Computed values

Na₂BaSnS₄ (I-42m) by a learned potential, harmonic, on a structure that the potential relaxed and DFT didn't → phonon ω_min over cell-doubling q (ML potential, < 0 if imaginary) -29 cm-1, most negative phonon frequency (MLIP, 0 if no imaginary modes) -29 cm-1